When Sc$_7$InN$_8$ [P4/mmm] is calculated with PET-MAD-S 1.6 (machine-learned potential), the elastic constant C44 is 159.1 GPa and the Poisson's ratio (Hill average) is 0.189.